## R3c LiTaO3(11-20) on Fm-3m CaO(100)
r²SCAN+rVV10 with HSE06 band edges results
valence band lineup (LiTaO3 measured from CaO): -1.76 eV
conduction band lineup (LiTaO3 measured from CaO): -1.83 eV

## orthorhombic Sr2Ta2O7 (010)/monoclinic Sb2AsS2 (20-1) stack
r²SCAN+rVV10 results
work of separation: 0.51 J m-2
shortest film–substrate distance: 2.99 Å
interface dipole potential: 0.49 eV

## orthorhombic PtSi (100)/monoclinic Nb2O5 (100) stack
r²SCAN+rVV10 results
shortest film–substrate distance: 1.66 Å
interface dipole potential: 0.14 eV

## tetragonal TaMoN (001)/trigonal Sb2Te (0001) stack
r²SCAN+rVV10 results
work of separation: 0.97 J m-2
shortest film–substrate distance: 2.88 Å
work function of TaMoN minus that of Sb2Te: -1.54 eV

## Zn3Ti on amorphous HfO2
r2SCAN results
remark: a learned potential made the glass
metal work function after separation from the dielectric: 3.844 eV
ideal work of separation with unrelaxed surfaces: 1.561 J m-2

## SiO2 (0001) (quartz structure) covered by Co (0001)
r²SCAN+rVV10 with HSE06 band edges results
n-type SBH: 3.07 eV

## M'-GdTaO4 (001)/tetragonal AlGaAs2 (112) [zincblende (110)] stack
r²SCAN+rVV10 results
work of separation: 1.08 J m-2
shortest film–substrate distance: 1.79 Å
interface dipole potential: -0.91 eV

## P4/nmm ZrSiSe(001) on I-42d CdSnAs2(110)
r²SCAN+rVV10 results
shortest film–substrate distance: 3.30 Å
interface dipole potential: 0.09 eV